Calculated properties

PBEsol run on RbPd2 (Fd-3m) finished: density = 8.11 g/cm³, energy above competing phases = 129 meV/atom, states at Fermi level = 0.64 per eV per atom
HSE06 run on ZnCN2 (I-42d) finished: calculated least direct gap = 5.24 eV, density = 3.26 g/cm³, energy above competing phases = -85 meV/atom
r²SCAN run on LiBe2BO4 (I-4) finished: shear modulus = 140 GPa, Young's modulus = 344 GPa
r²SCAN run on LaY2N3 (P61) finished: net magnetic moment = 0.0 μB per atom